formula	space group	case	method	remark	result
TiMo3C2N2	I4/mmm, #139	-	r2SCAN-L	-	N(E) within ~0.2 eV of E_F 0.623 states/eV per atom
Li2Ga2SeS3	C2	-	WC	-	atomic volume 21 A^3/atom
Sc2ZnGeO6	R3	+3.6% shear strain between [11-20] and [1-100]	DFT-r2SCAN	-	avg. NN distance r_NN 1.944 Å; minimum first-shell coordination distance d_min of Sc 2.045 Å; maximum first-shell bond length around scandium 2.181 Å
LiKMoO4	I-4, #82	-	DFT-PBEsol	-	second-order elastic constant C33 29.77 GPa; second-order elastic constant C44 3.48 GPa; Poisson's ratio (Voigt–Reuss–Hill average) 0.407; longitudinal acoustic velocity (polycrystalline average) 3.508 km/s; transverse elastic wave velocity in the polycrystal 1.389 km/s; Debye characteristic temperature from elastic data 176.1 K
InScAu2Si2	P-6m2	-	DFT-HSE06	-	E_form -0.4 eV/atom
NiAgAl	Cmcm, #63	-	DFT-r2SCAN	doubtful: it relaxed to a cell whose proportions differ from the given one's by over 8%	bulk modulus 95 GPa
NbFePtPd	I-4m2, #119	-	DFT-PBEsol	-	total magnetic moment per atom 0.5 μ_B/atom
AgP2	P21/c, #14	biaxial ε_∥ = -1%, (100) plane	GW (G0W0@r2SCAN)	-	calculated band-gap energy 1.0 eV
BaNaAuF6	C2, #5	-	DFT-PBEsol	-	E_form -2.3 eV/atom
HgMnSeTe	P3m1, #156	-	DFT-PBEsol	not the ground state	mass density 6.555 g/cm³; avg. NN distance r_NN 2.618 Å; cell length a 4.380 Å; unit cell dimension c 21.14 Å; mean Mn-site bond distance (CN = 4) 2.607 Å
Rb2AuBr	Cmcm, #63	at the lattice parameters of Rb2AuCl	DFT-HSE06	-	lowest ω_opt(Γ) (< 0 if imaginary) 19.93 cm⁻¹
NbTa2C3	C2/m, #12	-	DFT-PBEsol	-	atomic volume 11 A^3/atom
BaCaGe2O6	Fm-3m, #225	-	DFT-PBEsol	-	E_form -2.2 eV/atom
HfZr2TiO8	P-42m	-1% biaxial strain in the (100) plane	optB86b-vdW	-	calculated band-gap energy 3.4 eV
TiMnRu2	P4/mmm	-	MACE-MPA-0 (machine-learned potential)	-	G_VRH 115.5 GPa; Young's modulus E in the Hill approximation 297.8 GPa; second-order elastic constant C11 392.7 GPa; second-order elastic constant C12 170.3 GPa; second-order elastic constant C13 157.2 GPa; second-order elastic constant C33 368.5 GPa
ZnHgS2	I-42d	-	GLLB-SC	-	electron effective mass m* 0.12 m0